HgSn2Pb3S6 [P4mm, No. 99], at p = 0.5 GPa
functional: r²SCAN
average DOS within approximately ±0.4 eV of the Fermi level: 0.166 states/eV per atom